otherwise H-terminated Ge(110), reaction SiH4(g) → SiH3* + H* (dissociative adsorption) at two bonded surface atoms (bare Ge and bare Ge), 1.36 nm² cell
functional: r2SCAN+rVV10
remark: not checked against measurements
binding energy before reaction (negative if bound): -0.29 eV
E_rxn (product vs. separated reactants): -1.62 eV

t-HfO2:Ba (P42/nmc) with 3.12% Ba on the cation sublattice and 1.56% charge-compensating V_O on the O sublattice, clamped to the polar phase's (001) plane at -1% biaxial strain, in its own lowest orientation, one quasi-random Hf31BaO63 cell
functional: GGA-PBEsol
remark: not checked against measurements; the tetragonal cell is distorted, and is tetragonal only on average
calculated electronic band gap (counting any defect levels): 4.2 eV

orthorhombic antipolar polymorph of Hf0.5Zr0.5O2 with Pbca symmetry, clamped to the polar phase's (111) plane at -1% biaxial strain, in its own lowest orientation, one quasi-random Hf16Zr16O64 cell
functional: r2SCAN+rVV10
effective coordination number (ECN) of Hf: 6.9
mean bond length at Hf sites: 2.130 Å
effective coordination number (ECN) of Zr: 6.8
mean bond length at Zr sites: 2.142 Å
effective coordination number (ECN) of O: 3.5
mean bond length at O sites: 2.134 Å

gas-phase ion-pair dissociation e⁻ + OsI2 → OsI⁺ + I⁻ + e⁻
functional: ωB97M-V//ωB97X-D3(BJ)
remark: not checked against measurements
thermochemical onset at 0 K: 8.22 eV

amorphous-phase InGaZnO4, O atom (bonded to 2 Ga and 1 Zn; 3.29 Å from the defect) at an O vacancy holding one H (charge -1; as H on metal; the missing O was bonded to 2 Ga and 1 Zn; nearest metals Ga at 1.9 Å, Zn at 2.5 Å, Ga at 2.9 Å, Ga at 3.1 Å and In at 3.6 Å)
functional: r²SCAN
remark: not checked against measurements; a learned potential made the glass; metals trap two of the electrons, and in HSE06 such forms are almost never as stable as charge +1; includes a lasting rearrangement of the glass; without the cell's charged background, about 0.2 eV higher per unit of positive charge; with the core hole its sign may differ
initial-state ΔBE(O 1s) vs. the O mean in the defect-free film: 0.07 eV
O 1s binding energy shift without final-state effects, relative to the same atom in the absence of the defect: 0.04 eV

Ti(CH3NCH2)(N(CH3)2)3 adsorbed on Si-terminated C54-TiSi2(111)
functional: optB88-vdW//rev-vdW-DF2
remark: the same calculation in rev-vdW-DF2 missed its lab check
formation energy w.r.t. Ti(s) + CH4(g) + NH3(g) + H2(g): 4.03 eV

alpha-cristobalite SiO2 (101) surface, single silanol coverage 4.9 /nm², reaction O-Hf(C5H5)(NMe2)2* + NH3 → O-Hf(C5H5)(NH2)(NMe2)* + HNMe2 (co-reactant's ligand exchange; following O-H* + HfCp(NMe2)3 → O-Hf(C5H5)(NMe2)2* + HNMe2; the grafted Hf is bonded to one O of the surface), 1.63 nm² cell
functional: r2SCAN+rVV10
remark: this method missed its lab check on barriers; a higher saddle may lie on the way; a lower path may exist; other bonds change too
reverse activation barrier measured from the adsorbed final state: 0.79 eV

H-terminated 4H-SiC(0001) (one H per surface Si atom), reaction Si-H* + BuSH → Si-SBu* + H2 (BuSH = butanethiol), 0.98 nm² cell, gas at 10 Pa
functional: transition-state theory on r2SCAN+rVV10
remark: this method missed its lab check on sticking probabilities; on the hexagonally stacked one of this polytype's two terraces
Arrhenius activation energy at 250 °C, relative to the adsorbed state: 2.10 eV
log10 A (s⁻¹), reaction from the adsorbed state, 250 °C: 11.8
log10 of the rate constant from the adsorbed state in s⁻¹ at 250 °C: -8.5
common logarithm of the rate coefficient for the reverse process (per second) at 250 °C: -12.7
lg of the reactive collision probability at the surface at 250 °C: -22.4

the aqueous equilibrium [WO3(OH)]⁻ + H2O2 ⇌ [WO2(O2)(OH)]⁻ + H2O, ligand, in any protonation state: peroxide
functional: LC-ωPBE-D3(BJ)/SMD//B3LYP-D4 with no outer waters
remark: not checked against measurements, and ωB97M-V/SMD's mean absolute error on binding constants is 8.1 log units
log10(K_eq) at T = 25 °C: 4.3

interstitial H in amorphous In-Ga-Zn oxide (In:Ga:Zn = 1:4:1), charge +1, as a hydroxyl whose O is bonded to Ga at 1.84 Å, Zn at 2.05 Å, with the next O 1.96 Å from H
functional: r²SCAN
remark: a learned potential made the glass; this method's wavenumbers just missed their lab check
harmonic O-H stretching frequency: 3426 cm⁻¹
O–H distance: 0.981 Å
Bader net charge on hydrogen: 0.62 e

amorphous In-Ga-Zn oxide (In:Ga:Zn = 4:2:3), O atom (bonded to 1 In and 2 Zn; 3.61 Å from the defect) at interstitial H (charge +1; as a hydroxyl; nearest metals Ga at 2.4 Å, Zn at 2.5 Å, In at 2.5 Å, Zn at 2.7 Å and In at 2.7 Å)
functional: HSE06 on r2SCAN geometries
remark: such values missed their lab check; a learned potential made the glass
¹⁷O quadrupolar coupling constant C_Q: 4.45 MHz

anatase TiO2, substitutional Pt impurity at the Ti site
functional: HSE06
remark: the carriers may be the host's own; a charge may not be stable; a further charge may be stable
maximum stable charge state: 4 e

NH2/OH/NH-terminated a-Si2N2O (1.7, 3.4 and 3.4 groups/nm², respectively), etch step (*NH)2(*O)SiF + HF(g) + H2O(g) → (*NH)(*O)SiF2 + *NH2 + H2O(g) (HF breaking the Si-N back bond, with H2O as the proton's relay), at the Si that starts bonded to F at 1.59, O at 1.64, N at 1.69 and N at 1.71 Å, whose 1.71 Å bond breaks, 1.18 nm² cell
functional: HSE06-D3(BJ)//r2SCAN+rVV10
remark: one patch of a glass that a learned potential made; one site of one small amorphous model; the surface is metastable, as it has a lower form
calculated E_g of the thin slab before reaction, surface states included: 5.19 eV
E_HOMO (slab, before reaction, vs. vacuum): -6.20 eV
energy of the lowest unoccupied state of the initial slab, referenced to vacuum: -1.02 eV
calculated band gap of the thin slab at the transition state, including surface states: 5.17 eV

Ag1 Sc1 Sn1 in P-62m, #189, r2SCAN structure
functional: r2SCAN + SOC + Boltzmann transport with a constant mean free path
remark: the same calculation in r2SCAN missed its lab check; so anisotropic that a polycrystal's value can lie far from the mean
ordinary low-field Hall coefficient R_H for B ∥ a at 295 K (negative for electrons): -23.3 ×10⁻¹⁰ m³/C
low-field ordinary R_H (295 K, H ∥ c): 47.7 ×10⁻¹⁰ m³/C
directional mean of the ordinary Hall coefficient for ω_cτ ≪ 1 at 295 K (R_H < 0 for electrons): 0.392 ×10⁻¹⁰ m³/C

baddeleyite-type HfO2, substitutional Mo impurity at the Hf site, charge 0, spin 1, about C1 symmetry, nucleus: Hf with 7 O at 2.04 to 2.24 Å, 3.41 Å from the atom with the most spin
functional: r2SCAN on HSE06 geometries
spin density integrated over the atom's Voronoi cell: 0.002 electrons

gaseous InCl(OH)⁻, singlet, anion of: chloro(hydroxo)indium
functional: ωB97X-D3(BJ)
Hirshfeld charge of the indium atom: -0.01 e
Hirshfeld charge of the chlorine atom: -0.54 e
Hirshfeld charge on the OH ligand: -0.46 e